DFT (r2SCAN) run on MoPt8 (No. 139) (remark: without LO-TO splitting) finished: highest zone-center phonon = 181 cm⁻¹
hybrid DFT (HSE06) run on NiCu3Al2 (No. 65) (remark: without LO-TO splitting) finished: highest zone-center phonon = 317 cm⁻¹
DFT-PBEsol run on Sc2ZrGa (No. 25) (remark: without LO-TO splitting) finished: highest zone-center phonon = 244 cm⁻¹
DFT-PBEsol run on Hg4Se3Te (R3m), -1.2% biaxial strain in the (11-20) plane (remark: without LO-TO splitting) finished: highest zone-center phonon = 175 cm⁻¹